[PBEsol] monoclinic LuVO4 in P2/c, monoclinic: lattice constant a = 4.852 Å, lattice constant b = 5.273 Å, lattice constant c = 5.102 Å, density = 7.431 g/cm³, mean distance to the nearest neighbour = 1.844 Å, β of the conventional cell = 96.95 °; vs experiment: LuVO4 (zircon type, I41/amd): density = 6.23 g/cm³
[HSE06] tetragonal Ba2AuCu3As4 in P-4m2, tetragonal, neutral V(As) (site 2 of 3), 40-atom supercell, elemental reference states (remark: doubtful: it includes the strain energy of another functional's geometry): defect formation energy = 0.68 eV
[PBEsol+D3] Ga2SeS, neutral S-on-Ga antisite (next to 1 Ga, 2 S and 1 Se) in a sheet, 32-atom cell (remark: doubtful): electron affinity = 5.16 eV
[r2SCAN] Sc2S3, F(S) (3-fold site) in a sheet, 1 in every 21 substituted: lattice constant a = 3.705 Å, height between the outermost atoms = 5.907 Å, mean distance from the doped site to its 3 nearest neighbours = 2.236 Å, change in area per atom = -1.551 %
[r2SCAN] monoclinic In2Al4P3As3 in Cm, monoclinic: density = 3.893 g/cm³, mean distance to the nearest neighbour = 2.439 Å, mean distance from Al to its 4 nearest neighbours = 2.431 Å
[HISS] orthorhombic MgZn4O5 in Immm, orthorhombic, (010) face, 6.4 Å thick film: calculated band gap = 3.65 eV; vs experiment: Zn0.8Mg0.2O (alloy, wurtzite, P63mc): optical gap = 3.75 eV (film, 300 K, nominal composition, Mg fraction 0.1725 by EDX, Tauc plot of absorption)
[HSE06] tetragonal V3Ag2 in I4/mmm, tetragonal, (110) face, 4.2 Å thick film: work function = 4.22 eV
[HSE03] rhombohedral Mo3N2 in R-3c, rhombohedral, (10-11) face, 8.3 Å thick film: work function = 4.08 eV
[PBEsol] fcc Zr, W(Zr), 1 in every 27 substituted: substitution energy = 1.27 eV
[HSE12] monoclinic Ag2HgGeSe3Te in Cm, monoclinic, (010) face, 8.4 Å thick film: calculated smallest direct gap = 2.244 eV
[r2SCAN+D3(BJ)] Ga4TeSe2S in P3m1, Sb substituting for S, 1 in 4 (remark: doubtful: the moment doesn't fit the electron count, so bands are partly filled on this k-mesh): calculated widest gap near the Fermi level = 0.593 eV, calculated gap between filled and empty levels = 0.000 eV
[HSE06] tetragonal Hf5Ru4In in P4/mmm, tetragonal (remark: doubtful: it includes the strain energy of another functional's geometry): energy of formation = -0.80 eV/atom